Calculated properties

With ωB97X-D3(BJ), we obtain for gaseous Rh(EtCp)(C2H4)2 (name: (ethylcyclopentadienyl)bis(ethylene)rhodium) a zero-point energy of 6.863 eV.
Calculations on an O atom (neighbours In at 2.11 Å (which has 5 O), In at 2.25 Å (6 O), In at 2.25 Å (5 O), In at 2.30 Å (5 O)) in amorphous indium gallium zinc oxide with an atomic ratio of In:Ga:Zn = 10:1:1 (pristine, quenched model 4, 1 eV broadening, energies calibrated against the measured ZnO peak) with r²SCAN with half a core hole (remark: such values missed their lab check; a learned potential made the glass) yield an onset of the O K-edge absorption (where the cross-section reaches 0.25 Mb) of 531.18 eV, a centroid of the O K-edge absorption (over 528 to 548 eV) of 538.08 eV, a peak energy of the O K-edge absorption (1st of 2 peaks) of 533.1 eV and a peak energy of the O K-edge absorption (2nd of 2 peaks) of 537.8 eV.
Calculations on an O atom (bonded to 4 In; 3.66 Å from the defect) at interstitial H (charge +1; as a hydroxyl; nearest metals Ga at 2.4 Å, In at 2.5 Å, Ga at 2.7 Å, Ga at 2.8 Å and In at 3.2 Å) in amorphous indium gallium zinc oxide with an atomic ratio of In:Ga:Zn = 2:2:1 with LAK on r²SCAN geometries (remark: such values missed their lab check; a learned potential made the glass; the sign means little, as η is near 1) yield a quadrupole coupling C_Q of ¹⁷O of -1.94 MHz.
With HSE06 ΔSCF on r²SCAN+rVV10 geometries, we obtain for a surface Si atom (bonded to Cl and 2 Si, and to C of the adsorbate; 1.8 Å below the adsorbate-free surface's top heavy atom; one of 2 alike) beside reacted C2H4 (inserted into a surface Si-Si bond) on Si(100)-(2×1):Cl with Cl–Si–Si–Cl dimers (0.85 nm⁻² coverage) (remark: other products may be lower) a core-level Si 2p3/2 binding energy (from the vacuum level of the adsorbate-free surface, calibrated to one measured line) of 105.97 eV and a core-level Si 2p3/2 binding-energy shift (relative to the substrate's own line) of 0.90 eV.
Calculations on wurtzite ZnO containing 25 at.% beryllium relative to total cations ((0001) epitaxial film, +2% biaxial strain, alloy modeled by one Zn36Be12O48 SQS) with DFT-PBEsol (remark: not checked against measurements) yield an electromechanical coupling kt² of 9.3 %.
Calculations on the Σ3 (111)[1-10] symmetric tilt grain boundary in CsCl-type NiAl (pulled along its normal at 0 K with the lateral lattice held, 32-site bicrystal 4.0 Å across at its narrowest with boundaries 14 Å apart, 450 eV cutoff, strain counted from the clean bicrystal's length, tension positive) with RPBE yield a normal stress (at 0% strain) of -0.1 GPa, a normal stress (at 3% strain) of 6.9 GPa, a normal stress (at 6% strain) of 12.1 GPa, a normal stress (at 9% strain) of 15.7 GPa, a normal stress (at 12% strain) of 18.0 GPa and a normal stress (at 15% strain) of 19.7 GPa.
With PBE0-D3(BJ)//ωB97X-D3(BJ), we obtain for gaseous Al(vinyl) (name: vinylaluminium) (remark: not checked against measurements) a vertical ionization energy of 7.81 eV and an adiabatic ionization energy of 7.69 eV.
With LAK on r²SCAN geometries, we obtain for an O atom (bonded to 1 In, 1 Ga and 1 Zn; 3.34 Å from the defect) at an O vacancy (charge +2; the missing O was bonded to 1 In, 1 Ga and 2 Zn; nearest metals In at 2.2 Å, Ga at 2.4 Å, Zn at 2.4 Å, Zn at 2.5 Å and In at 3.6 Å) in InGaZnO4 quenched into the amorphous state at 270 K ps⁻¹ (remark: such values missed their lab check; a learned potential made the glass) a quadrupole coupling C_Q of ¹⁷O of 4.92 MHz.
With DFT-PBEsol, we obtain for NiSi2 in Fm-3m (r2SCAN structure) a ballistic conductance per area (across the (001) plane) of 0.543 ×10¹⁵ S/m², a ballistic conductance per area (across the (110) plane) of 0.575 ×10¹⁵ S/m² and a ballistic conductance per area (across the (111) plane) of 0.613 ×10¹⁵ S/m².
With PBE0-D3(BJ), we obtain for the gas-phase reaction SnMe3(vinyl) → SnHMe3 + C2H2 a magnitude of the transition state's imaginary frequency of 304 cm-1, a C-H distance in the transition state (breaking bond) of 1.261 Å, a Sn-C distance in the transition state (breaking bond) of 3.329 Å and a Sn-H distance in the transition state (forming bond) of 1.924 Å.
With optB88-vdW//r²SCAN+rVV10, we obtain for the reaction Mo(NtBu)2(NMe2)2 → Mo(NtBu)2(NMe2)* + NMe2* (Mo(NtBu)2(NMe2)2 = bis(tert-butylimido)bis(dimethylamido)molybdenum) at a full inhibitor layer of butanethiol (bound by BuSH → C4H9S* + ½ H2; 5.6 per nm²), less one molecule per cell, on bare TiN(100) (1.78 nm² cell) (remark: not checked against measurements; a surface atom is drawn up, over an unknown barrier; from a constrained structure, not a true saddle; its electronic state is in doubt; the reference layer relaxed to a lower form) a transition-state energy (relative to the separated reactants) of 4.66 eV, an activation barrier (from the adsorbed state) of 5.64 eV and a shift of the transition-state energy by the inhibitor (inhibited less uninhibited surface, each at its best site) of 7.28 eV.
With PBE0-D3(BJ)/SMD//B3LYP-D4, we obtain for the H2O + SiH(GeH3)(SiH3)2 reaction yielding Si(OH)(GeH3)(SiH3)2 + H2 in water (purely implicit solvation in pure water, undissociated molecules at 1 M) (remark: checked against only a few measurements) a Gibbs energy of reaction at 25 °C of -28.5 kJ/mol.
With scalar-relativistic PBE0, we obtain for an isolated pair of neutral Te and Hf atoms (lowest electronic state found, head-on collision, by centre-of-mass energy) (remark: not checked against measurements; lacks spin-orbit coupling, which matters here) a distance of closest approach (at 1 eV) of 1.978 Å, a distance of closest approach (at 3 eV) of 1.915 Å, a distance of closest approach (at 10 eV) of 1.770 Å, a distance of closest approach (at 30 eV) of 1.552 Å and a distance of closest approach (at 100 eV) of 1.255 Å.
With a collision-limit estimate on CCSD(T)//PBE0-D3(BJ), we obtain for the gas-phase reaction RuCpMe(CO)2 → RuCp(CO)2 + Me (remark: not checked against measurements) a log10 of an upper bound on the high-pressure rate constant in s⁻¹ (200 °C) of -7.8, a log10 of an upper bound on the high-pressure rate constant in s⁻¹ (300 °C) of -3.2 and a log10 of an upper bound on the high-pressure rate constant in s⁻¹ (400 °C) of 0.1.
Calculations on the solution-phase equilibrium [NiF3(H2O)3]⁻ ⇄ [NiF3(OH)(H2O)2]²⁻ + H⁺ (solvent: water) with PBE0-D3(BJ)/SMD//B3LYP-D4 with 12 explicit outer waters (remark: the same calculation in ωB97M-V/SMD missed its lab check; the method's mean absolute error on like measurements is 2.2 log units; a species may have a lower form) yield a pKa at 25 °C of 11.3.
With r²SCAN ΔSCF on r²SCAN+rVV10 geometries, we obtain for a surface Al atom (bonded to 3 O, and to F of the adsorbate; 0.7 Å above the adsorbate-free surface's top heavy atom) beside reacted NF3 (split into NO (with O from the slab, with no bond to the surface) and 3 × F (on Al)) on bare alpha-Al2O3 (0001) (0.73 nm⁻² coverage) (remark: its lab check passed, but had no case like this; its calibration, in a metal, may not carry over; other products may be lower) a core-level Al 2p3/2 binding energy (from the vacuum level of the adsorbate-free surface, calibrated to one measured line) of 78.94 eV.
With RPBE//r²SCAN+rVV10, we obtain for initially bare Al(111), after adsorbing 21.8 O per nm² (0.83 nm² cell) (remark: a rebuilt layer, which a real surface needn't reach; r2SCAN+rVV10 missed its lab check on level shifts) a work function of 4.34 eV and a change in work function from the unmodified surface of 0.32 eV.
With B2GP-PLYP-D3(BJ)//ωB97X-D3(BJ), we obtain for the gas-phase ion-pair formation e⁻ + Si(NsBu2) → Si⁻ + NsBu2⁺ (rearranged) + e⁻ (remark: not checked against measurements) a thermochemical threshold energy at 0 K of 7.04 eV.
Calculations on the reaction Si(nBu)(OH)3 → C4H11O3Si* + H* (by O-H scission, opening one of the surface's Si-N bonds; Si(nBu)(OH)3 = butyltrihydroxysilane) on a-Si3N4 with 4.3 NH2/nm² and 4.3 NH/nm² (in-plane cell area 1.16 nm², pressure of the gas 10 Pa) with transition-state theory on optB88-vdW//r²SCAN+rVV10 (remark: r2SCAN+rVV10 missed its lab check on sticking probabilities; crowded by its periodic images; its edge-sharing tetrahedra may be unusually reactive; one patch of a glass that a learned potential made; the product can fall back, so it assumes a further step that takes 1 s; the slab has a lower form) yield a log10 of the net rate per site in s⁻¹, ignoring competing reactions (150 °C) of 0.5, a log10 of the net rate per site in s⁻¹, ignoring competing reactions (250 °C) of 0.8, a log10 of the net rate per site in s⁻¹, ignoring competing reactions (350 °C) of -0.6 and a log10 of the net rate per site in s⁻¹, ignoring competing reactions (450 °C) of -2.8.
Calculations on the H2O2-induced oxidation in water of the Ge–Si linkage in a GeH(GeH3)(SiH3)–SiH3 cluster representing SiGe (3 extra explicit H2O, [etchant] = 1 M, multistep oxidation pathway) with ωB97M-V/SMD//B3LYP-D4 (remark: this method missed its lab check; the change with temperature is unreliable; ωB97M-V's barriers for Ge and SiGe are far above those from measured etch rates) yield a Gibbs energy barrier at 80 °C (largest rise from the reactants or any minimum reached first) of 138.7 kJ/mol and a log10 of the Eyring rate per bond in s⁻¹ (80 °C, 1 mol/L of etchant) of -7.6.
Calculations on RhCl3* + Al* -> RhCl2* + AlCl* on Rh (111) with r²SCAN+rVV10//rev-vdW-DF2 (remark: the same calculation in rev-vdW-DF2 missed its lab check; no saddle, as the path falls straight to the products; the slab's lower magnetic state isn't used; the top lies below the separated reactants or products) yield an energy of the proposed path's top above the separately adsorbed reactants of -0.03 eV.
With harmonic transition-state theory on r²SCAN+rVV10//rev-vdW-DF2, we obtain for Ir(CH2CHCH2)(CO)3* + H* -> Ir(CO)3* + CH3CHCH2* on Ir (211) (remark: the same calculation in rev-vdW-DF2 missed its lab check on barriers; a lower minimum lies just before the saddle; only an estimate, as no saddle converged) a log10 of the forward rate constant in s⁻¹ (200 °C, per site at unit coverages) of 6.5, a log10 of the forward rate constant in s⁻¹ (300 °C, per site at unit coverages) of 7.9 and a log10 of the forward rate constant in s⁻¹ (400 °C, per site at unit coverages) of 8.9.
With r²SCAN+rVV10, we obtain for diffusion of the Co self-interstitial along the coincidence interface of Si-terminated CoSi2(111) with two sheets of graphene (matched at 3:7 surface cells, rotated by 10.9°, graphene strained by 0.1% and 0.1%) (remark: the same calculation in r2SCAN missed its lab check; an idealized interface; not relaxed in its magnetic state; a lower path may exist) a migration barrier (along [-101]) of 1.55 eV, a migration barrier (along [1-21]) of 1.55 eV, a migration barrier in the easiest direction minus the bulk's of -1.19 eV and a migration barrier in the easiest direction minus the bulk's, plus the segregation energy of -1.45 eV.
Calculations on a Zr atom (bonded to 8 O at 2.09 to 2.67 Å; bonded to the added O; 3.7 Å into the amorphous ZrO2 from the electrode's outer plane) at interstitial O (1.9 Å into the amorphous ZrO2 from the electrode's outer plane) in a stack of TiN(001)/a-ZrO2/TiN(001) stack with 5.2 extra O atoms per nm² with PBEsol ΔSCF on r²SCAN geometries (remark: atoms' shifts narrowly missed their lab check; one small model of the interface; includes a wider rearrangement of the stack; the oxide's binding energies are probably too high) yield a difference of the Zr 3d binding energy from that of gaseous ZrF4 (the solid's counted from the Fermi level, and the gas's from the vacuum level) of -8.93 eV.